zinc-blende GaAs (F-43m), Te on As's site next to a vacancy of Ga, charge 0, spin 1, about C3v symmetry, nucleus: Ga with 4 As at 2.44 to 2.47 Å, 2.44 Å from the atom with the most spin, mean of 3 alike by DFT-HSE06 (remark: the ground state is unsure; probably depends on the cell's size; the isotropic part lacks core polarization) -> principal value of A(⁶⁹Ga) closest to zero -21.3 MHz, intermediate-magnitude principal value of the ⁶⁹Ga hyperfine tensor -24.1 MHz, principal value of A(⁶⁹Ga) with the greatest magnitude -25.5 MHz
Al diffusion along the Σ13 (431)[-111] symmetric tilt grain boundary in fcc Cu by DFT-r2SCAN (remark: this method missed its lab check) -> E_segr vs the solute in its ground-state site in bulk Cu (<0 = bound) -0.18 eV
Ag interstitial in a-TiO2, charge +1, Fermi level at mid-gap, mean over cells' lowest sites by HSE06 on r2SCAN geometries (remark: not checked against measurements; a learned potential made the glass) -> incorporation energy relative to an isolated Ag atom -2.57 eV
ordered In0.5Al0.5P (P-4m2), Ni(In), in the growth that favours it most, with chemical potentials relative to the elements of -0.66 eV for Ni and -0.45 eV for In by r2SCAN with HSE06 band edges (remark: an unsure finite-size correction; not checked against measurements) -> E_f(q = -3, EF = E_VBM) 7.24 eV
Pca2_1 HfO2 (100) slab in vacuum (6 cation layers), polar axis c, 1×2 cell, bare, doped with 2 Lu for Hf and 1 O vacancy per 51 Å² cell, dopants in the second cation layer by one-shot HSE06 on r2SCAN+rVV10 orbitals and geometries (remark: the same calculation in r2SCAN+rVV10 missed its lab check; the doped film is only metastable with the dopants in the middle; includes a rearrangement of a face with the dopants in the middle) -> ΔE_seg(Lu) relative to the middle of the film, < 0 if favorable -0.136 eV per Lu
reaction Al(Me-amd)Cl* → Al(Me-amd)* + Cl* on Al/Cu-terminated θ-CuAl2(101), Me-amd: N,N'-dimethylacetamidinate by harmonic transition-state theory on rev-vdW-DF2 (remark: this method missed its lab check on barriers) -> log10 of the forward rate coefficient in s⁻¹ at 200 °C 9.8, log10 of the forward rate coefficient in s⁻¹ at 300 °C 10.5, log10 of the forward rate coefficient in s⁻¹ at 400 °C 11.0, log10 of the reverse rate constant in s⁻¹ at 300 °C, per site at unit coverages 12.3
wurtzite ZnO (P63mc), As(O), net spin 0 μB at charge +3 and 1 μB at charge +2 by HISS + one-dimensional multiphonon theory with HSE06 coupling (remark: it has rearranged away from the named sites; the same atoms are lower as another defect; a lower electronic state was found; one charge is never the lowest (negative U); one vibration describes it poorly; from an extrapolated curve; other routes probably dominate; near or past the s-wave limit, so it only shows fast capture; such values missed their lab check badly, and real capture can be far faster) -> σn (direct multiphonon, 300 K, q = +3) 6.5e-14 cm²
diamond cubic Si (Fd-3m), In(Si)–Ni(i), charge -1, atom: In with 4 Si at 2.53 Å and 1 Ni at 3.07 Å, part of the defect by r2SCAN ΔSCF (remark: such values missed their lab check, which had only other elements; one k-point can split like atoms by about 0.3 eV) -> In 3d binding energy minus that of indium substituting for silicon in charge state -1 0.07 eV, In 3d BE shift due to initial-state effects, relative to the In-on-Si defect at q = -1 0.09 eV, final-state component of the In 3d CLS (vs. In_Si with q = -1) -0.02 eV
zinc-blende SiGe (F-43m), Y on Si's site, an ordered alloy, charge 0, spin 1/2, about Cs symmetry, nucleus: Si with 4 Ge at 2.39 to 2.40 Å, 5.5 Å from the atom with the most spin, mean of 3 alike by DFT-HSE06 (remark: sensitive to the k-mesh) -> spin-up minus spin-down electron count in the atom's Voronoi cell 0.030 electrons, net s-electron spin within the atom's projector augmented-wave sphere 0.003 electrons, p-projected spin magnetization within the atom's PAW sphere 0.012 electrons
protolytic elimination of CH4 from AlH(CH3)(OH) + H2O to form AlH(OH)2 in the gas phase by ωB97M-V//ωB97X-D3(BJ) (remark: this method missed its lab check on activation energies) -> activation enthalpy at 298 K relative to the separated reactants on the singlet surface -7.6 kJ/mol
alpha-quartz SiO2, Zr(Si)–Cu(i), charge +2, spin 1/2, about C1 symmetry, nucleus: O with 1 Si at 1.66 Å, 1 Cu at 1.88 Å and 1 Zr at 2.06 Å, 1.88 Å from the atom with the most spin by DD-PBE0 on HSE06 geometries -> ¹⁷O isotropic hyperfine coupling constant -30.6 MHz, axial component of the ¹⁷O hyperfine tensor, (A∥ − A_iso)/2 -9.48 MHz, ¹⁷O nuclear quadrupole coupling e²Qq/h 4.19 MHz, spin-up minus spin-down electron count in the atom's Voronoi cell 0.046 electrons
ruthenium on Si sites in the tetragonal MoSi2(110) / Ta-terminated WC-type TaN(0001) coincidence interface, substituting on the most open Si site, one solute atom per 0.71 nm², matched at 4:9 surface cells, rotated by 0.1°, TaN strained by 2.8% and 2.5% by DFT-r2SCAN (remark: not checked against measurements; an idealized interface, with no sites tried inside the TaN; may not be fully relaxed) -> impurity segregation energy with respect to a substitutional lattice site in bulk MoSi2 (negative if bound) -2.99 eV
diamond(111), with one H on each top C atom, after adsorbing 2.3 H per nm², reaction H(g) → H(surface), 0.88 nm² cell by RPBE//r2SCAN+rVV10 (remark: r2SCAN+rVV10 missed its lab check on metals; a rebuilt layer, which a real surface needn't reach) -> mean energy change of the reaction on going from zero to this coverage -1.13 eV
H-decorated V_S near the interface between amorphous HfO2 and monolayer MoS2, 1.5 Å into the monolayer MoS2 from interface 1 by HSE06+D3(BJ) (remark: one site in one model; the passivant doesn't stay bonded at the defect; its depth differs with its charge; a broken-symmetry spin state; this method missed its lab check) -> ε(+1/0) − E_VBM (monolayer MoS2) 1.29 eV
argon at the Σ19 (116)[1-10] symmetric tilt boundary of body-centered cubic Mo, substituting on the most open Mo site, one solute atom per 0.61 nm² by DFT-r2SCAN (remark: this method missed its lab check) -> ΔE_seg (bulk Mo substitutional reference, negative = exothermic segregation) -2.91 eV
pseudomorphic Si0.5Ge0.5 on Si(001), Ge atom (bonded to 2 Ge at 2.46 Å and 1 Si at 2.46 Å; 3.6 Å from the defect's centre; 4.7 Å into the Si0.5Ge0.5 from the interface) at a Si vacancy (charge -2; 2.1 Å into the Si0.5Ge0.5 from the interface) in a stack by PBEsol ΔSCF on HSE06 geometries (remark: atoms' shifts narrowly missed their lab check; one small model of the interface) -> Ge 2p binding energy shift with respect to the same atom without the defect -0.83 eV, Ge 2p chemical shift due to initial-state effects, relative to the same atom in the defect-free system -0.75 eV, contribution of final-state screening to the germanium 2p XPS shift compared with the same atom without the defect -0.08 eV
β-Ga2O3 (C2/m), N on O's site next to a vacancy of Ga, on the Ga site with 4 O neighbours at a mean 1.84 Å and the O site with 3 Ga neighbours at a mean 1.87 Å, net spin 1 μB at charge -1 and 0 μB at charge -2, in a metastable form at charge -2 by HSE06 + one-dimensional multiphonon theory (remark: one charge is never the lowest (negative U); such values missed their lab check badly, and real capture can be far faster) -> σn (direct multiphonon, 300 K, q = -1) 7.7e-22 cm², σn (direct multiphonon, 450 K, q = -1) 3.1e-20 cm², electron capture coefficient Cn at 300 K by direct multiphonon capture, initial charge state -1 1.7e-14 cm³/s, activation energy of the electron capture cross-section near 300 K, charge state -1 0.28 eV
amorphous In-Ga-Zn oxide (In:Ga:Zn = 3:2:1), O atom (bonded to 3 In and 1 Zn; 3.75 Å from the defect) at interstitial H (charge -1; as H on metal; nearest metals In at 1.8 Å, Zn at 2.1 Å, Ga at 2.7 Å, Zn at 3.1 Å and Ga at 3.5 Å) by HSE06 on r2SCAN geometries (remark: such values missed their lab check; a learned potential made the glass; usually not the lowest form at this charge) -> ¹⁷O NMR quadrupolar coupling parameter C_Q 2.57 MHz
zinc blende Al0.67Sc0.33N with P on 4.17% of the anion sites, stress-free, one quasi-random Al32Sc16P2N46 cell by HSE06 on r2SCAN+rVV10 geometries (remark: not checked against measurements) -> relative energy with respect to the wurtzite phase 104.7 meV per formula unit
HfO2(001) (monoclinic, clean surface), ordered monolayer of the phosphonic acid C6H2F5O3P (R-PO(OH)2 → RPO3H* + H*, R = pentafluorophenyl, H* on a surface anion), 1.9 molecules per nm², 1 per cell by optB88-vdW on rev-vdW-DF2 geometries (remark: this kind of calculation missed its lab check; such changes were mostly too negative; the surface may rebuild to a lower form; protons moved, so the layer isn't quite the equation's product; includes a rearrangement of the surface; the reference surface relaxed to a lower form) -> Φ_coated − Φ_uncoated (step in E_vac at zero band bending) -1.20 eV
180° DW on (110) in o-Zr0.75Hf0.25O2 (Pca21), with the tetragonal pattern kept and the polar layers shifted by half a cell, cations ordered with one Hf in each 12-atom cell by r2SCAN+rVV10 (remark: not checked against measurements) -> change in polarization across the wall, with oxygen staying in its cation tetrahedron 107.8 μC/cm2, dilatation normal to the domain wall 7 pm
heavily doped InSb (F-43m) with 3.12% substitution of In by Sn ([Sn] = 4.5×10²⁰ cm⁻³), periodic array of neutral dopants, at the undoped r2SCAN+rVV10 lattice, no spin-orbit coupling by DFT-r2SCAN (remark: the same calculation in HSE06 missed its lab check) -> calculated Eg(doped) − Eg(undoped), taken between host-like band edges -0.067 eV
reaction Ti(N(CH3)2)4(g) + 7 AlH3(N(CH3)3)(g) → Al3Ti(s) + 4 AlH2(N(CH3)2)(g) + 7 N(CH3)3(g) + 13/2 H2(g) by r2SCAN+rVV10//rev-vdW-DF2 (remark: this method missed its lab check, putting depositions too far uphill) -> electronic contribution to the reaction energy 2.77 eV, free energy change of the reaction at 200 °C, 1 bar of each gas -3.45 eV, free energy change of the reaction at 300 °C, 1 bar of each gas -4.63 eV, free energy change of the reaction at 400 °C, 1 bar of each gas -5.82 eV
amorphous InZnO_x (In/Zn = 1/2), O atom (neighbours Zn at 1.92 Å (which has 4 O), Zn at 2.13 Å (5 O), In at 2.19 Å (6 O), In at 2.24 Å (5 O)), defect-free, quenched sample 4 by HSE06 ΔSCF on r2SCAN geometries (remark: not checked against measurements; a learned potential made the glass) -> O 1s XPS binding energy shift vs. the mean over O atoms in the defect-free film 0.06 eV